PET-OMAD-S (machine-learned potential) predicts that AgBSi4N4 [P-43m] has a ΔE_f of 1.3 eV atom⁻¹.
hybrid DFT (HSE06) gives Pb3Ti2O5F4 [I4/mmm] (at 4 GPa) a calculated band gap of 3.1 eV.
DFT (PBEsol) predicts that ordered Rb0.5K2.5P [P3m1] has a Voigt–Reuss–Hill shear modulus of 6.94 GPa, a Hill Young's modulus E_H of 18.11 GPa, a second-order elastic constant C11 of 26.22 GPa, a second-order elastic constant C12 of 14.57 GPa and a second-order elastic constant C13 of 5.90 GPa.
DFT (PBEsol) predicts that Sr2ScAuO6 [Fm-3m] has a Poisson's ratio (Hill) of 0.270, an aggregate compressional wave velocity V_P of 6.374 km s⁻¹, a v_t (polycrystal) of 3.579 km s⁻¹ and an elastic-constant Debye temperature T_D of 506.6 K.
HSE12s gives Pb3O4 (red lead) [Pbam] (+1% (001) biaxial strain) a calculated minimum direct energy gap of 2.757 eV and a directionally averaged hole effective mass (harmonic mean) of 0.705 m0.
PET-OMat-S (machine-learned potential) gives ordered TiP0.5Sb0.5 [P63/mmc] (ε = +2% along [11-20], all other strain components zero) an elastic strain energy of 4.050 meV/atom and an axial stress under uniaxial loading (tensile positive) of 3.464 GPa.
r2SCAN+rVV10 predicts that Cu2Bi2SnO4SeS [Cmcm] has a density of electronic states g(E) within roughly 0.4 eV on either side of the Fermi level of 0.172 states/eV per atom.
DFT (PBEsol) predicts that In2Si2O7 [C2/m] (+1.6% uniaxial strain along [001], other dimensions held) has a CBM effective mass of 0.35 m0.
DFT (PBEsol) predicts that TaRhNi4 [F-43m] (-2% (111) biaxial strain) has a density of electronic states g(E) within roughly 0.2 eV on either side of the Fermi level of 1.076 states/eV per atom, an elastic strain energy of 14.62 meV/atom and an average of the two in-plane principal stresses (tension taken as positive) of -10.36 GPa.
DFT (r2SCAN) predicts that ZnInGeAs3 [Cm] (+1.5% (001) biaxial strain) has a volume of 25 Å³ per atom.
r2SCAN+D3(BJ) predicts that InSiS3 [P-31m] (uniaxial [1-100] strain of +1%) has an elastic strain energy of 0.743 meV/atom and an axial stress under uniaxial loading (tensile positive) of 1.129 GPa.
PET-MAD-S 1.6 (machine-learned potential) gives SnAg2SbBi2 [Cm] (remark: doubtful: it relaxed to a cell whose proportions differ from the given one's by over 8%) a volume of 28 Å³ per atom.
hybrid DFT (HSE06) predicts that ordered InBr0.8I0.2 [C2/m] ([001]–[010] shear strain: +2.4%) has a calculated minimum direct energy gap of 1.780 eV.
r2SCAN+D3(BJ) gives GeS2 (germanium disulfide) [P42/nmc] (ε = +3% along [001], all other strain components zero) a calculated minimum direct energy gap of 1.812 eV.
vdW-DF2 predicts that HfTaSe3Te [P3m1] has a ΔE_f of -0.9 eV atom⁻¹.
PET-OMat-S (machine-learned potential) gives AuAg [I41/amd] (started as Fddd) a volume of 18 Å³ per atom.
AM05 predicts that Pt4Fe4Ga [I4/mmm] has a magnetization M of 1.3 Bohr magnetons per atom.
PBEsol+DMFT predicts that Ru2CuAl4 [R-3m] has a largest screened d-shell local moment in the paramagnetic phase of 0.037 μB, a maximum equal-time d-shell moment of 1.363 μB and a quasiparticle mass enhancement factor m*/m_b of 1.075.
PET-OMat-S (machine-learned potential) gives CrIr3 [Pm-3m] (uniaxial [111] strain of +1.5%) an elastic strain energy of 5.597 meV/atom and an axial stress under uniaxial loading (tensile positive) of 8.428 GPa.
hybrid DFT (HSE06) gives Mg2Fe3In [R-3m] a magnetization M of 1.4 Bohr magnetons per atom.
GAM gives BaAuO2 [Cmmm] a calculated band gap of 0.0 eV.
SevenNet-l3i5 (machine-learned potential) predicts that Ni6Pd2Sn3Sb [Pmm2] (+1% uniaxial strain along [001]) has an elastic strain energy of 0.574 meV/atom and an axial stress under uniaxial loading (tensile positive) of 1.134 GPa.
DFT (PBEsol) predicts that BaAgSi6 [P4/mmm] (remark: without LO-TO splitting) has a maximum zone-center phonon frequency (no LO-TO splitting) of 403 cm-1.
DFT (r2SCAN) predicts that MnRh2SeO8 [P2/m] has a ⟨d⟩ from the Se site to its 6 NNs of 1.932 Å.